First-principles data

amorphous InGaZnO4 of low density (4.75 g/cm³), O atom (of a hydroxyl; neighbours Ga at 1.85 Å (which has 4 O), In at 2.40 Å (5 O), In at 2.46 Å (5 O); H at 1.009 Å; 1.01 Å from the defect) at interstitial H (charge -1; as a hydroxyl; nearest metals Ga at 2.4 Å, Zn at 2.5 Å, In at 2.5 Å, Zn at 3.0 Å and In at 3.0 Å) / HSE06 ΔSCF on r2SCAN geometries (remark: a learned potential made the glass; it may ionize in a larger cell; metals trap two of the electrons, and in HSE06 such forms are almost never as stable as charge +1; without the cell's charged background, about 0.2 eV higher per unit of positive charge) / O 1s core-level shift (CLS) from the mean O binding energy in the pristine film 1.16 eV